{"formula": "Cu2HgSiSeS2Te", "sg": "Cm, no. 8", "case": "-1% uniaxial strain parallel to [100]", "xc": "DFT-r2SCAN", "energy relative to the unstrained cell [meV/atom]": 0.650, "uniaxial stress, positive in tension [GPa]": -0.935}
{"formula": "AcScF6", "sg": "R-3m, no. 166", "case": "at 8 gigapascals", "xc": "DFT-HSE06", "calculated smallest direct gap [eV]": 9.056}
{"formula": "Ce2O2Te", "sg": "P-3m1", "xc": "LDA (VWN)", "density of states within about 0.2 eV of the Fermi level [states/eV per atom]": 2.733, "spin polarisation near the Fermi level [%]": 81.20, "largest spin moment on one atom [μB]": 0.799}
{"formula": "CdTlSbTe", "sg": "R3m, no. 160", "xc": "MN15-L", "density of states within about 0.2 eV of the Fermi level [states/eV per atom]": 0.037}